Computed values

| Formula | Symmetry | Method | Result |
|---|---|---|---|
| monoclinic CeSe2S | P21/m, monoclinic | r2SCAN+rVV10 | Bader volume averaged over Ce sites 18.4 Å^3; Bader volume averaged over Se sites 30.1 Å^3; Bader volume averaged over S sites 26.0 Å^3 |
| cubic radium nickel neptunium oxide Ra2NiNpO6 | Fm-3m, cubic | r2SCAN+U | Bader volume averaged over Ra sites 24.6 Å^3; Bader volume averaged over Ni sites 9.3 Å^3; Bader volume averaged over Np sites 13.4 Å^3; Bader volume averaged over O sites 12.9 Å^3 |
| orthorhombic intermetallic Pd2Au3In | Fddd, orthorhombic | r2SCAN | Bader volume averaged over Pd sites 16.4 Å^3; Bader volume averaged over Au sites 18.1 Å^3; Bader volume averaged over In sites 14.9 Å^3 |
| tetragonal intermetallic Ta2WCo9 | P4/mmm, tetragonal | r2SCAN | Bader volume averaged over Ta sites 12.2 Å^3; Bader volume averaged over W sites 13.2 Å^3; Bader volume averaged over Co sites 11.4 Å^3 |
| YbH2 | P63/mmc | r2SCAN | Bader volume averaged over Yb sites 15.3 Å^3; Bader volume averaged over H sites 8.0 Å^3 |
| Mg14TiVO16 | P4/mmm | r2SCAN+U | Bader volume averaged over Mg sites 4.5 Å^3; Bader volume averaged over Ti sites 9.5 Å^3; Bader volume averaged over V sites 9.4 Å^3; Bader volume averaged over O sites 13.9 Å^3 |
| C12H6CdF2N2O4 | C2/c | r2SCAN+rVV10 | Bader volume averaged over Cd sites 15.5 Å^3; Bader volume averaged over C sites 9.1 Å^3; Bader volume averaged over O sites 15.8 Å^3; Bader volume averaged over N sites 14.0 Å^3; Bader volume averaged over H sites 4.9 Å^3; Bader volume averaged over F sites 15.2 Å^3 |
| orthorhombic intermetallic Ta5NiRu6 | Immm, orthorhombic | r2SCAN | Bader volume averaged over Ta sites 13.0 Å^3; Bader volume averaged over Ni sites 12.5 Å^3; Bader volume averaged over Ru sites 17.5 Å^3 |
| monoclinic cesium lead copper chloride Cs2PbCu2Cl6 | C2/m, monoclinic | r2SCAN+rVV10 | Bader volume averaged over Cs sites 39.4 Å^3; Bader volume averaged over Pb sites 23.8 Å^3; Bader volume averaged over Cu sites 15.1 Å^3; Bader volume averaged over Cl sites 32.4 Å^3 |
| Y2Au3Al5 | Cmc21 | r2SCAN | Bader volume averaged over Y sites 15.4 Å^3; Bader volume averaged over Au sites 34.6 Å^3; Bader volume averaged over Al sites 10.9 Å^3 |
| orthorhombic rubidium manganese chromium sulfide Rb2MnCrS4 | Fddd, orthorhombic | r2SCAN+rVV10 | Bader volume averaged over Rb sites 28.2 Å^3; Bader volume averaged over Mn sites 13.4 Å^3; Bader volume averaged over Cr sites 10.2 Å^3; Bader volume averaged over S sites 34.1 Å^3 |
| Cs4(HSeO4)(HSO4)3 | P1 | r2SCAN | Bader volume averaged over Cs sites 36.2 Å^3; Bader volume averaged over H sites 1.4 Å^3; Bader volume averaged over Se sites 8.9 Å^3; Bader volume averaged over S sites 3.8 Å^3; Bader volume averaged over O sites 18.3 Å^3 |
| Rb2NpO2Cl4 | C2/m | r2SCAN+U | Bader volume averaged over Rb sites 28.4 Å^3; Bader volume averaged over Np sites 15.9 Å^3; Bader volume averaged over O sites 18.7 Å^3; Bader volume averaged over Cl sites 32.7 Å^3 |
| orthorhombic scandium cobalt boride ScCoB | Pnma, orthorhombic | r2SCAN | Bader volume averaged over Sc sites 10.0 Å^3; Bader volume averaged over Co sites 13.8 Å^3; Bader volume averaged over B sites 12.0 Å^3 |
| rhombohedral intermetallic BaGa | R-3m, rhombohedral | r2SCAN+rVV10 | Bader volume averaged over Ba sites 49.1 Å^3; Bader volume averaged over Ga sites 28.0 Å^3 |
| hexagonal rubidium gold arsenide Rb5AuAs2 | P63/mmc, hexagonal | r2SCAN+rVV10 | Bader volume averaged over Rb sites 32.1 Å^3; Bader volume averaged over Au sites 36.1 Å^3; Bader volume averaged over As sites 49.8 Å^3 |
| hexagonal intermetallic HfTa2 | P63/mmc, hexagonal | r2SCAN | Bader volume averaged over Hf sites 16.4 Å^3; Bader volume averaged over Ta sites 21.3 Å^3 |
| tetragonal intermetallic MgCrPd6 | P4/mmm, tetragonal | r2SCAN | Bader volume averaged over Mg sites 5.4 Å^3; Bader volume averaged over Cr sites 10.6 Å^3; Bader volume averaged over Pd sites 17.3 Å^3 |
| orthorhombic intermetallic Hf2NbMn3 | Amm2, orthorhombic | r2SCAN | Bader volume averaged over Hf sites 16.3 Å^3; Bader volume averaged over Nb sites 19.1 Å^3; Bader volume averaged over Mn sites 16.5 Å^3 |
| cubic terbium iridium germanide Tb3Ir4Ge13 | Pm-3n, cubic | r2SCAN | Bader volume averaged over Tb sites 16.1 Å^3; Bader volume averaged over Ir sites 20.6 Å^3; Bader volume averaged over Ge sites 17.9 Å^3 |
| monoclinic rubidium silver strontium bromide Rb2Ag2SrBr6 | C2/m, monoclinic | r2SCAN+rVV10 | Bader volume averaged over Rb sites 30.9 Å^3; Bader volume averaged over Ag sites 24.3 Å^3; Bader volume averaged over Sr sites 19.4 Å^3; Bader volume averaged over Br sites 42.3 Å^3 |
| monoclinic thallium gold bromide TlAuBr2 | C2/m, monoclinic | r2SCAN+rVV10 | Bader volume averaged over Tl sites 29.6 Å^3; Bader volume averaged over Au sites 27.4 Å^3; Bader volume averaged over Br sites 31.1 Å^3 |
| monoclinic francium mercury iodide FrHgI3 | C2/m, monoclinic | r2SCAN+rVV10 | Bader volume averaged over Fr sites 46.2 Å^3; Bader volume averaged over Hg sites 28.0 Å^3; Bader volume averaged over I sites 51.0 Å^3 |
| ZrRh2 | Pnma | r2SCAN | Bader volume averaged over Zr sites 12.2 Å^3; Bader volume averaged over Rh sites 18.0 Å^3 |
| In7Ga5 | Pmm2 | r2SCAN | Bader volume averaged over In sites 24.5 Å^3; Bader volume averaged over Ga sites 20.7 Å^3 |
| tetragonal intermetallic Ba2Ag4ZnGa3 | P-4m2, tetragonal | r2SCAN | Bader volume averaged over Ba sites 26.8 Å^3; Bader volume averaged over Ag sites 24.6 Å^3; Bader volume averaged over Zn sites 18.9 Å^3; Bader volume averaged over Ga sites 21.0 Å^3 |
| monoclinic intermetallic Cu2AgAu2Zn2 | C2/m, monoclinic | r2SCAN | Bader volume averaged over Cu sites 12.2 Å^3; Bader volume averaged over Ag sites 15.8 Å^3; Bader volume averaged over Au sites 19.5 Å^3; Bader volume averaged over Zn sites 12.1 Å^3 |
| monoclinic C16Cl6F4 | P21/c, monoclinic | r2SCAN+rVV10 | Bader volume averaged over C sites 8.6 Å^3; Bader volume averaged over Cl sites 27.3 Å^3; Bader volume averaged over F sites 14.3 Å^3 |
| rhombohedral Tl3NbSe3S | R3m, rhombohedral | r2SCAN+rVV10 | Bader volume averaged over Tl sites 30.0 Å^3; Bader volume averaged over Nb sites 15.3 Å^3; Bader volume averaged over Se sites 34.0 Å^3; Bader volume averaged over S sites 30.7 Å^3 |
| orthorhombic intermetallic Pt5Cu2Al | Pbam, orthorhombic | r2SCAN | Bader volume averaged over Pt sites 17.7 Å^3; Bader volume averaged over Cu sites 10.0 Å^3; Bader volume averaged over Al sites 4.7 Å^3 |
| rhombohedral intermetallic LaPdCuAu | R3m, rhombohedral | r2SCAN | Bader volume averaged over La sites 21.8 Å^3; Bader volume averaged over Pd sites 21.6 Å^3; Bader volume averaged over Cu sites 15.0 Å^3; Bader volume averaged over Au sites 24.9 Å^3 |
| triclinic C32H40N2O4 | P1, triclinic | r2SCAN+rVV10 | Bader volume averaged over C sites 8.6 Å^3; Bader volume averaged over H sites 6.3 Å^3; Bader volume averaged over O sites 16.9 Å^3; Bader volume averaged over N sites 13.6 Å^3 |